RhCuGe in Pnma by r²SCAN => compression modulus 181 GPa
MoCr3O8 in #14 by r2SCAN+U => ΔHf -2.1 eV/atom
TiGeO3 in #148 by r²SCAN => volume 15 Å³/atom
natisite-type TiNa2GeO5 by GGA-PBE => theoretical density 3.46 g/cm^3, energy relative to competing phases -19 meV atom⁻¹, crystal binding energy relative to isolated atoms 5.20 eV/atom; vs experiment: density = 3.56 g/cm³ (single crystal, X-ray density, X-ray diffraction)